DFT results

Task: estimate the SevenNet-0 (machine-learned potential) result for Ni2CoInBi (P3m1, No. 156) (remark: doubtful: it relaxed to a cell whose proportions differ from the given one's by over 8%).
Answer: GH 17.01 GPa, isotropic Young's modulus in the Voigt–Reuss–Hill (VRH) scheme 47.47 GPa, second-order elastic constant C11 114.1 GPa, second-order elastic constant C12 77.56 GPa, second-order elastic constant C13 59.22 GPa and second-order elastic constant C33 81.94 GPa

Q: What does PBEsol give for half-Heusler TiPtSn (biaxially strained by +1.5% in the (001) plane)?
A: The strain energy Es is 5.373 meV atom⁻¹ and the mean in-plane stress (negative in compression) is 3.029 GPa.